First-principles data

Mg3Zn2HgO6 (C2, No. 5) by DFT-HSE06 (remark: doubtful: it includes the strain energy of another functional's geometry) → formation energy referenced to the P-4m2 phases of MgZnO2 and MgHgO2 4.025 meV/atom